First-principles data

Crystal & Space group & System & Functional & Remark & Result \\
\hline
gas-phase protolysis Ru(C2H5)Cp(CO)2 + CH$_3$CH$_2$OH → Ru(CH$_3$CH$_2$O)(C$_2$H$_5$)(CO)$_2$ + CpH & - & - & PW6B95-D3(BJ)//ωB97X-D3(BJ) & the same calculation in ωB97M-V missed its lab check on activation energies; the saddle lies below the separated products & enthalpy of the singlet transition state relative to the separated reactants at 298 K 123.6 kJ/mol \\
trigonal Nb$_2$N (diniobium nitride) & P-31m, No. 162 & point defect $\mathrm{C_{i}}$, most stable site, C takes a site of N and pushes that atom out, C next to 6 Nb, host N displaced off the lattice sites, C taken from diamond & r²SCAN & not checked against measurements; the lowest interstitial has a host atom off its site, which may take a high barrier to reach; in the undisturbed crystal it would dissolve less, bind to vacancies more strongly and perhaps move faster & solution energy without ZPE correction -0.59 eV \\